DFT results

bare Ru(0001), isopropoxodimethylaluminium adsorbed on a full inhibitor layer of bis(dimethylamino)dimethylsilane (bound by SiMe2(NMe2)2 → SiC6H17N2* + ½ H2; 1.9 per nm²), 1.57 nm² cell | transition-state theory on r²SCAN+rVV10 (remark: not checked against measurements; with estimated vibrations) | E_a(molecular desorption, 250 °C) in the Arrhenius rate law: 1.26 eV | log10 of the prefactor of molecular desorption in s⁻¹ at 250 °C: 19.6 | log10 k_des (k_des in s⁻¹) for desorption of the intact molecule at 150 °C: 4.5 | log10 k_des (k_des in s⁻¹) for desorption of the intact molecule at 250 °C: 7.5 | log10 k_des (k_des in s⁻¹) for desorption of the intact molecule at 350 °C: 9.4
reaction CHNH* → HCN* + H* on Si-terminated ZrSi2(021) (axes c < a < b) | r²SCAN+rVV10//rev-vdW-DF2 (remark: not checked against measurements) | reaction energy at infinite separation of the adsorbed species: -0.15 eV
an extra Mo atom in amorphous InGaZnO4, charge +5, mean over cells | DD-PBE0 on r²SCAN geometries (remark: not checked against measurements; a learned potential made the glass; charge or spin leaves the guest in some cells; an electronic state is unsure; a saddle is unconfirmed; a lower path may be missing) | migration barrier over 10 Å from the lowest-energy site: 6.88 eV
gas-phase dissociative ionization e⁻ + Ga(NEt2)2 → Ga(NEt2)⁺ + NEt2 + 2 e⁻ | PBE0-D3(BJ)//ωB97X-D3(BJ) (remark: not checked against measurements) | thermodynamic threshold energy at 0 K: 8.08 eV
short-circuited TiB₂/wz-AlN/TiB₂ heterostructure (B-terminated electrodes, all layers (0001)-oriented), film thickness 8 cation planes, AlB₂-structured TiB₂ strained in-plane to match the film, atomically sharp interfaces, single-domain state | LDA on r²SCAN+rVV10 geometries (remark: the same calculation in HSE06 missed its lab check) | n-type SBH (polarization away from the interface): 1.74 eV | n-type Schottky barrier with polarisation pointing towards the interface: 2.90 eV | φ_Bp at the interface where P points from the electrode into the film: 2.61 eV | hole barrier Φ_h at the interface with positive bound polarization charge: 1.46 eV
the reaction MoO2F2(g) + 3/2 Si2H6(g) → Mo(s) + SiF2(g) + 2 SiO(g) + 9/2 H2(g) | ωB97M-V with measured sublimation enthalpies (remark: this method missed its lab check) | reaction enthalpy at 298 K: -0.11 eV
gas-phase reaction TeF2 → TeF + F | a collision-limit estimate on r²SCAN-D4//PBE0-D3(BJ) (remark: not checked against measurements; spin-orbit coupling is treated only roughly) | upper limit of log10 k∞ (k∞ in s⁻¹) at 200 °C: -23.4 | upper limit of log10 k∞ (k∞ in s⁻¹) at 300 °C: -16.5 | upper limit of log10 k∞ (k∞ in s⁻¹) at 400 °C: -11.7
layered hexagonal AlN doped with 41.7 cat% Gd, held flat, 0 GPa, Al₂₈Gd₂₀N₄₈ quasirandom supercell, single configuration | r²SCAN+rVV10 | CN_eff(Al): 3.8 | average length of bonds to Al: 1.950 Å | CN_eff(Gd): 4.5 | average length of bonds to Gd: 2.298 Å | CN_eff(N): 3.3 | average length of bonds to N: 2.019 Å
Si–N bond cleavage by HF at SiF₂-NH in the SiF₂NH(SiH₂NH)₂ ring (silicon nitride cluster model) in aqueous solution, 3 additional explicit H₂O, etchant at 1 mol L⁻¹, associative reaction path | ωB97M-V/C-PCM//B3LYP-D4 (remark: this method missed its lab check; ωB97M-V's Si-N barriers are far below those from measured etch rates) | Gibbs free energy barrier at 25 °C (largest rise from the reactants or any preceding minimum): 56.7 kJ/mol | log10(k_Eyring/s⁻¹) per bond at 25 °C with 1 mol/L etchant: 2.9
CH₂C* on the Ni-terminated δ-Ni₂Si(100) surface (axes b < a < c) | rev-vdW-DF2 (remark: this method missed its lab check) | formation energy relative to CH₄(g) and H₂(g): 2.35 eV
zinc-blende GaSb (space group F-43m), B on Ga's site, neutral, 1e20 defects/cm³, 300 K, relaxation-time approximation | r²SCAN + T-matrix and Boltzmann transport (remark: this method missed its lab check) | frequency below which phonons carry 50% of the heat: 1.1 THz | phonon mean-free-path threshold below which 50% of heat conduction occurs: 580 nm
dangling bond on a silicon atom with two nitrogen and one oxygen nearest neighbors, in the vicinity of the Si₄O₅N₂/Si(001) interface, 1.9 Å into the amorphous Si4O5N2 from interface 1, total charge 0, reaction: Si• + HF → Si-F + H | LC-ωPBE (remark: one path at one site in one model; the bonds that change differ from those named; the released atom ends up bonded, not free; may include a change elsewhere in the stack; not checked against measurements) | ΔE‡ (forward): 1.05 eV
amorphous InGaZnO4 of low density (5.53 g/cm³), In atom (neighbours O at 2.04, 2.06, 2.07 and 2.12 Å; nearest metal Zn at 3.31 Å; 2.55 Å from the defect) at an O vacancy (charge +2; the missing O was bonded to 3 In and 1 Ga; nearest metals Ga at 2.1 Å, In at 2.4 Å, In at 2.4 Å, In at 2.6 Å and In at 3.1 Å) | HSE06 ΔSCF on r²SCAN geometries (remark: not checked against measurements; a learned potential made the glass; without the cell's charged background, about 0.2 eV higher per unit of positive charge) | ΔE_B(In 3d) with respect to the pristine-film In average: 0.88 eV
F-doped silicon oxide (SiOF) with 7 at.% F (amorphous Si₃₆F₈O₆₈ model), one H2O molecule, in one cell's bottleneck window, ringed by 8 silicon and 8 oxygen atoms, centered 1.72 Å from the nearest atom of the unperturbed matrix, closest approach 1.91 Å between hydrogen and fluorine | transition-state theory on r²SCAN+rVV10 (remark: not checked against measurements; the glass is a bond-switching model; uncertain by an order of magnitude or more; a real film may be far more permeable) | log10 of that cell's dilute-gas permeability in mol/(m s Pa) at 200 °C: -17.5 | log10 of that cell's dilute-gas permeability in mol/(m s Pa) at 400 °C: -16.8 | log10 of that cell's dilute-gas permeability in mol/(m s Pa) at 900 °C: -16.0
the aqueous equilibrium [Ga(C6H6O7)(H2O)4]⁺ ⇌ [Ga(C6H5O7)(H2O)3] + H2O + H⁺, ligand, in any protonation state: citrate | ωB97M-V/SMD//B3LYP-D4 with no outer waters and a literature proton hydration energy (remark: this method missed its lab check; the method's mean absolute error on like measurements is 4.1 log units) | acid ionization constant (pK_a) at 25 °C: -2.7 | standard molar Gibbs energy of reaction at 25 °C: -15.7 kJ/mol
single gas-phase pair of neutral F and Ar atoms, unrestricted formalism, lowest electronic state obtained | scalar-relativistic r²SCAN (remark: spin-contaminated, so the true ground state's may differ) | twice the total spin projection (2S_z) at 0.1 Å: 1